Calculated properties

C36H34O4 (P-1); HSE; calculated band gap: 2.05 eV
NaCa₂MoF₈ (Cmmm, orthorhombic); HSE; calculated band gap: 4.57 eV
LuScCCl2 (P3m1); HSE; calculated band gap: 1.64 eV
CsAgSiO₃ (C2/m, monoclinic); r²SCAN; calculated band gap: 2.69 eV